First-principles data

We ran HSEsol+SOC on NbCuSn (0 1 0) (Pnma) (7.8 Å film) and found that its calculated band gap is 0.00 eV. We ran DFT-r2SCAN on YScS$_3$ (Cmcm) and found that its calculated band gap is 0.79 eV.